Calculated properties

With DFT-HSE06, we obtain for Ge3Si2C (Cm) an electronic DOS in a window of about ±0.4 eV centered on the Fermi energy of 0.035 states/eV per atom.